When the (10-11) SrMn(SO4)2 surface (R-3) (top layer O, then a half layer of Mn and O) is calculated with r²SCAN+U, the surface LUMO depth below the bulk conduction band minimum is 0.35 eV and the direction-averaged surface stress (tensile positive) is -0.4 N/m.
We ran r²SCAN with HSE06 band edges on a Pr_Zn center in Zn5SeS4 (I-4m2) (site 4e at 0 0 0.4, in the growth that favours it most) and found that its E_form at the VBM (q = +1) is -0.01 eV, its E_form at the VBM (q = 0) is 3.00 eV and its E_form at the VBM (q = -1) is 6.24 eV.